| compound | system | functional | remark | spacing between cation layers 1 and 2 (counted from the polarization's positive face) [Å] | spacing between cation layers 2 and 3 (counted from the polarization's positive face) [Å] | spacing between cation layers 3 and 4 (counted from the polarization's positive face) [Å] | spacing between cation layers 4 and 5 (counted from the polarization's positive face) [Å] | spacing between cation layers 5 and 6 (counted from the polarization's positive face) [Å] | spacing between cation layers 6 and 7 (counted from the polarization's positive face) [Å] |
|---|---|---|---|---|---|---|---|---|---|
| free-standing (001) slab of polar orthorhombic (Pca21) ZrO2 with 12 cation layers | Ps along c, 1 × (F⁻ adsorbed on the + face, F replacing O on the − face) per cell of area 27 Å² | r²SCAN+rVV10 | not checked against measurements | 2.408 | 2.521 | 2.530 | 2.539 | 2.540 | 2.541 |